Calculated properties

Ti5Nb2 (C2/c) by r²SCAN -> mean Bader basin volume (Ti) 15.0 Å³, mean Bader basin volume (Nb) 23.9 Å³
AgSnAsS4 (Imma) by r²SCAN -> mean Bader basin volume (Ag) 22.2 Å³, mean Bader basin volume (Sn) 15.0 Å³, mean Bader basin volume (As) 16.0 Å³, mean Bader basin volume (S) 25.5 Å³